First-principles data

## Cu3GeNi4O48V16 (space group C2, No. 5)
DFT-r2SCAN results
remark: the magnetic order is undecided
maximum local magnetic moment: 1.61 μB
spontaneous magnetization: 0.09 T
absolute DOS spin polarization at E_F: 1 %
energy gain of the FM state over the most stable alternative spin configuration: -1 meV per magnetic atom

## AlFe2Pt3 (space group Cmmm, No. 65)
DFT-r2SCAN results
maximum local magnetic moment: 3.23 μB
spontaneous magnetization: 0.00 T
absolute DOS spin polarization at E_F: 0.00 %
energy gain of the FM state over the most stable alternative spin configuration: -8 meV per magnetic atom

## AlNiV (space group Cmcm, No. 63)
DFT-r2SCAN results
maximum local magnetic moment: 0.99 μB
spontaneous magnetization: 0.00 T
absolute DOS spin polarization at E_F: 0.00 %
energy gain of the FM state over the most stable alternative spin configuration: -26 meV per magnetic atom

## GdMg2Sn (space group I4/mmm, No. 139)
DFT-r2SCAN results
remark: the magnetic order is undecided
maximum local magnetic moment: 7.36 μB
spontaneous magnetization: 0.92 T
absolute DOS spin polarization at E_F: 24 %